Simulation summary

r²SCAN+rVV10 gives a surface Mo atom (bonded to O and 10 Mo, and to O of the adsorbate; 1.2 Å below the adsorbate-free surface's top heavy atom; one of 2 alike) beside reacted hexafluoroacetylacetone (enol) (split into C5HF6O2 (on Mo) and H (on O)) on 0.5 ML O(3-fold hollow)/Mo(110)-(2×1) (coverage = 0.89/nm2) (remark: other products may be lower) an internuclear distance of the molybdenum-oxygen bond of 2.07 Å, a shortest Mo-Mo bond distance of 2.61 Å, a d$_{max}$(Mo–Mo) of 3.17 Å and a molybdenum–oxygen bond distance to the adsorbate of 2.29 Å.